Simulation summary

## monoclinic AlMgSr2N3 (P21, no. 4)
r2SCAN results
atomic volume: 15 A^3/atom